Computed values

- CdZnSeTe [R3m, rhombohedral]: DFT-LDA (remark: doubtful: it includes the strain energy of another functional's geometry) energy of formation -0.44 eV per atom